DFT results

compound  system  theory  remark  result
a C vacancy near the interface of SiO2 on 4H-SiC(1-100)  0.2 Å into the 4H-SiC from interface 2, at a site bonded to 1 O + 3 Si  HISS  one site in one model; one charge is only metastable; the defect moves or rebonds away from this site; includes a wider rearrangement of the stack; the same calculation in HSE06 missed its lab check  0/-1 CTL referenced to the 4H-SiC VBM 4.52 eV; 0/-2 CTL referenced to the 4H-SiC VBM 4.30 eV; -1/-2 CTL referenced to the 4H-SiC VBM 4.08 eV
near-interface carbon interstitial in Al₂O₃/4H-SiC(0001)  1.7 Å into the amorphous Al2O3 from interface 2, the C face, (000-1), of 4H-SiC against Al2O3, bonded to 1 Al + 2 O at charge 0, bonded to 2 Al + 1 O at charge -4  hybrid DFT (HSE06)  one site in one model; the glass itself may hold the carrier; includes a wider rearrangement of the stack; involves a charge that breaks a bond of the interface's own; the defect moves or rebonds away from this site; not converged with the cell's size; this method missed its lab check  -2/-4 CTL referenced to the 4H-SiC VBM 2.62 eV; depth of the -2/-4 charge transition level below the conduction band edge of 4H-SiC 0.51 eV; -2/-4 trap level above the valence band edge of amorphous Al₂O₃ 4.92 eV; E_C − E_t (-2/-4, a-Al₂O₃) 0.52 eV